How well do first-principles methods describe U5Sb4 (P63/mcm)?

Density: calculated: r²SCAN+rVV10 11.31 g/cm³ | measured: 12.14 g/cm³ (hexagonal)